4-layer stack of InSe in AbbA BccB AbbA BaaB stacking, stacking listed bottom to top, anions in uppercase by DFT-LDA (remark: not checked against measurements; the LDA lacks long-range dispersion) -> layer-layer binding energy per vdW interface 10.08 meV/Å^2
3-layer-thick WSe2 nanosheet in AbA/BcB/CaC registry, stacking listed bottom to top, anions in uppercase by DFT-LDA (remark: not checked against measurements; the LDA lacks long-range dispersion) -> layer-layer binding energy per vdW interface 12.50 meV/Å^2
monolayer WS2 on a polar monolayer of CuBiP2S6, 2×2 on 1×1 cells, the polar layer strained to fit, the polar layer's dipole towards WS2, which lies on its side with the Cu by optB86b-vdW (remark: not checked against measurements) -> interlayer E_bind 20.79 meV/Å^2, interlayer spacing d (between the facing atomic planes) 3.230 Å, electrostatic potential difference (top vacuum minus bottom vacuum) 0.227 V
stack of α-In2Se3-type Ga2Se3 (fourfold side up), α-In2Se3-type Ga2Se3 (fourfold side down) and α-In2Se3-type Ga2Se3 (fourfold side down) (bottom to top) in AcBbA BcCaB CaAbC stacking, stacking listed bottom to top, anions in uppercase by r2SCAN+rVV10 (remark: not checked against measurements; rough, as the gap is nearly or fully closed) -> layer-layer binding energy per vdW interface 15.97 meV/Å^2, dipole potential step (upper vacuum relative to lower vacuum) -1163.6 mV, out-of-plane 2D polarization (positive upward) -10.303 pC/m
an antiparallel bilayer of HfS2 sliding from AbC AcB to AbC BaC stacking, at +2% biaxial strain, sites lettered from the bottom, anions in capitals by optB86b-vdW (remark: not checked against measurements; sensitive to the choice of valence shells) -> interlayer E_bind 19.95 meV/Å^2, barrier to relative in-plane translation of the layers 12.30 meV per unit cell, sliding energy barrier per unit area 1.046 meV/Å^2, maximum shear stress along the interlayer sliding path 247 MPa
a 5-layer stack of WS2 in AbA CaC AbA CaC AcA stacking, sites lettered from the bottom, anions in capitals by r2SCAN+rVV10 (remark: not checked against measurements) -> layer-layer binding energy per vdW interface 22.42 meV/Å^2, dipole potential step (upper vacuum relative to lower vacuum) 54.2 mV, out-of-plane 2D polarization (positive upward) 0.480 pC/m
bilayer of MoSSe (S-Mo-Se from the bottom) on MoSe2 sliding from AbA BcB to AbA CaC stacking, stacking listed bottom to top, anions in uppercase, layers strained to a common in-plane lattice constant by DFT-LDA (remark: not checked against measurements; the LDA lacks long-range dispersion) -> interlayer binding energy (in AbA BcB stacking) 13.96 meV/Å²
a 5-layer stack of BN in Ab Bc Ca Ac Ba stacking, sites lettered from the bottom, anions in capitals by r2SCAN+rVV10 (remark: not checked against measurements) -> layer-layer binding energy per vdW interface 21.46 meV/Å^2, dipole potential step (upper vacuum relative to lower vacuum) 124.1 mV, out-of-plane 2D polarization (positive upward) 1.099 pC/m
bilayer of WSSe (S-W-Se from the bottom) on MoSSe (Se-Mo-S from the bottom) sliding from AbA BaB to AbA CbC stacking, stacking listed bottom to top, anions in uppercase, layers strained to a common in-plane lattice constant by rev-vdW-DF2 (remark: not checked against measurements; sensitive to the choice of valence shells) -> interlayer binding energy per unit area in the AbA BaB configuration 22.32 meV/Å^2, barrier height ΔE for sliding out of the AbA BaB registry 19.75 meV per unit cell, activation energy per unit area for sliding away from the AbA BaB registry 2.185 meV/Å^2, lateral sliding barrier from the AbA CbC-stacked structure 9.33 meV per unit cell, peak shear stress τ_peak for interlayer slip from AbA BaB stacking 511 MPa
a 3-layer stack of GaSe in AbbA CaaC AbbA stacking, sites lettered from the bottom, anions in capitals by r2SCAN+rVV10 (remark: not checked against measurements) -> layer-layer binding energy per vdW interface 14.96 meV/Å^2, dipole potential step (upper vacuum relative to lower vacuum) 0.0 mV, out-of-plane 2D polarization (positive upward) 0.000 pC/m
a parallel bilayer of MoS2 sliding from AbA BcB to AbA CaC stacking, at -4% biaxial strain, sites lettered from the bottom, anions in capitals by rev-vdW-DF2 (remark: not checked against measurements; sensitive to the choice of valence shells) -> interlayer E_bind 23.09 meV/Å^2, barrier to relative in-plane translation of the layers 13.51 meV per unit cell, sliding energy barrier per unit area 1.691 meV/Å^2, maximum shear stress along the interlayer sliding path 488 MPa
2L H-MoTe2 (parallel, AbA BcB → AbA CaC sliding), biaxial strain ε = +4%, site order: bottom to top, uppercase = anion by DFT-LDA (remark: not checked against measurements; the LDA lacks long-range dispersion) -> interlayer E_bind 15.00 meV/Å^2
bilayer of WSSe (S-W-Se from the bottom) on MoSe2 sliding from AbA BaB to AbA CbC stacking, stacking listed bottom to top, anions in uppercase, layers strained to a common in-plane lattice constant by DFT-LDA (remark: not checked against measurements; the LDA lacks long-range dispersion) -> interlayer binding energy per unit area in the AbA BaB configuration 13.16 meV/Å^2
an antiparallel bilayer of PtSe2 sliding from AbC AcB to AbC BaC stacking, at -4% biaxial strain, sites lettered from the bottom, anions in capitals by rev-vdW-DF2 (remark: not checked against measurements; sensitive to the choice of valence shells) -> interlayer E_bind 20.61 meV/Å^2, barrier to relative in-plane translation of the layers 22.22 meV per unit cell, sliding energy barrier per unit area 2.020 meV/Å^2, maximum shear stress along the interlayer sliding path 502 MPa
a bilayer of H-MoSTe (S-Mo-Te from the bottom) on WSe2 sliding from AbA BcB to AbA CaC stacking, sites lettered from the bottom, anions in capitals, strained to a common lattice by rev-vdW-DF2 (remark: not checked against measurements; sensitive to the choice of valence shells) -> interlayer binding energy (in AbA BcB stacking) 23.57 meV/Å², sliding barrier (out of AbA BcB stacking) 23.92 meV per unit cell, sliding barrier per area (out of AbA BcB stacking) 2.507 meV/Å², barrier height ΔE for sliding out of the AbA CaC registry 13.51 meV per unit cell, peak interlayer shear stress (out of AbA BcB stacking) 622 MPa